Calculated properties

PBEsol run on Zr2AlRu3 in P-3m1 (remark: doubtful) finished: ΔH_mix relative to ZrRu (Pm-3m) and AlRu (Pm-3m) = -40.72 meV/atom